DFT results

We ran r2SCAN on ordered Cd0.5Hg0.5Se0.25S0.5Te0.25 (Pm, no. 6) (uniaxial strain ε = +1% along [010]) (remark: without LO-TO splitting) and found that its highest zone-center phonon frequency is 257 cm⁻¹.